[r²SCAN] amorphous InGaZnO4, Ga atom (bonded to 4 O; to 5 O without the defect; 3.88 Å from the defect) at interstitial H (charge -1; as H on metal; nearest metals Zn at 1.7 Å, Zn at 1.8 Å, In at 2.2 Å, Zn at 2.5 Å and In at 3.2 Å) (remark: such values missed their lab check; a learned potential made the glass; usually not the lowest form at this charge): ⁷¹Ga quadrupolar coupling constant C_Q = -22.9 MHz, asymmetry parameter of the nuclear quadrupole interaction = 0.24